Simulation summary

According to BLYP, a neutral vacancy on the Sc sublattice (site 2 of 2) in Al2N5Sc2Y [R3m, #160] (40-site supercell, all Δμ = 0 relative to the elemental phases) (remark: doubtful: it includes the strain energy of another functional's geometry) has a formation energy of 8.6 eV.

According to DFT (PBE), the neutral Li interstitial in AlGaSb2 [Pm, #6] (24-site supercell, all Δμ = 0 relative to the elemental phases) (remark: doubtful: it includes the strain energy of another functional's geometry) has a formation energy of 0.1 eV.

According to r2SCAN meta-GGA, a neutral vacancy on the O sublattice in BiCuOTe [P4/nmm, #129] (32-site supercell, all Δμ = 0 relative to the elemental phases) (remark: doubtful: it includes the strain energy of another functional's geometry) has a formation energy of 3.3 eV.

According to r2SCAN meta-GGA, a neutral vacancy on the Ni sublattice in CoNi2RuSi8 [P4/mmm, #123] (24-site supercell, all Δμ = 0 relative to the elemental phases) (remark: doubtful: it includes the strain energy of another functional's geometry) has a formation energy of 2.5 eV.

At the DFT (PBEsol) level, a neutral Nb-on-Al antisite (site 1 of 5) in NbMoAl10 [P312] (36-atom cell, from the pure elements) shows a formation energy of 0.3 eV.

At the DFT-LDA level, a neutral O vacancy (site 3 of 4) in TaNbP2O10 [P4mm] (28-atom cell, from the pure elements) (remark: doubtful: it includes the strain energy of another functional's geometry) shows a formation energy of 7.3 eV.

According to PET-OMat-S+D3(BJ) (machine-learned potential), a neutral In antisite on the Ga site in GaIn3S2Se2 [R3m, #160] (biaxially strained by +2.4% in the (0001) plane (ordered-cell indices), supercell of 32 atoms, chemical potentials of the pure elements) has a formation energy of -0.2 eV.

At the optB88-vdW level, a neutral vacancy on the Sn sublattice (next to 3 C) in C4Ge4Si5Sn3 [P3m1, #156] (48-site supercell, all Δμ = 0 relative to the elemental phases) (remark: doubtful: it includes the strain energy of another functional's geometry) shows a formation energy of 0.4 eV.

At the PBE+D3(BJ) level, a neutral Se vacancy in TiSSe [P-3m1] (24-atom cell, from the pure elements) shows a formation energy of 2.9 eV.

According to r2SCAN meta-GGA, a neutral Si vacancy (next to 5 Si and 5 W) in W2MoSi6 [C2/m] (27-atom cell, from the pure elements) has a formation energy of 2.9 eV.

At the DFT (PBE) level, a neutral Pb vacancy in TaPbS2 [P63/mmc] (32-atom cell, from the pure elements) (remark: doubtful: it includes the strain energy of another functional's geometry) shows a formation energy of 0.4 eV.

At the r2SCAN meta-GGA level, a neutral Si vacancy (next to 2 Ge and 2 Sn) in SnGeSi4 [P21] (24-atom cell, from the pure elements) shows a formation energy of 2.1 eV.

According to SevenNet-l3i5 (machine-learned potential), a neutral S vacancy in a sheet of WSSe (36-atom cell, from the pure elements) has a formation energy of 2.6 eV.

At the SevenNet-l3i5 (machine-learned potential) level, neutral interstitial O in hexagonal O3Y2 [P-3m1, #164] (in the oxygen-rich limit, using a cell of 30 atoms) shows a formation energy of 0.5 eV.

At the DFT (PBEsol) level, neutral interstitial Ta in BaLi2O7Ta2 [I4/mmm, #139] (24-site supercell, all Δμ = 0 relative to the elemental phases) shows a formation energy of 2.3 eV.

At the AM05 level, a neutral vacancy on the Ni sublattice (site 2 of 2) in Ni3Sn [Pmmn, #59] (in the tin-rich limit, using a cell of 32 atoms) (remark: doubtful: it includes the strain energy of another functional's geometry) shows a formation energy of 0.6 eV.